Ga$_2$Al$_4$As$_3$Sb$_3$ (Cm, monoclinic), under biaxial strain of -1.5% in the (100) plane by PBE+D3(BJ) → calculated lowest direct bandgap 0.396 eV
FeNiP$_2$Br$_2$ (Pm, monoclinic) by PET-OMat-S (machine-learned potential) → bulk modulus B 48 GPa
TiMoRu$_2$ (P4/mmm, tetragonal) by MACE-MPA-0 (machine-learned potential) → C44 107.7 GPa, Poisson's ratio from the Hill-averaged bulk and shear moduli 0.322, longitudinal wave velocity of the polycrystalline aggregate 6.365 km/s, polycrystalline transverse sound velocity 3.259 km/s, elastic-constant Debye temperature T$_D$ 445.5 K
TiNbTa$_2$Si$_8$ (C222, orthorhombic), under biaxial strain of -3.6% in the (010) plane by PET-OMat-S (machine-learned potential) → volume per atom 13.9 Å³/atom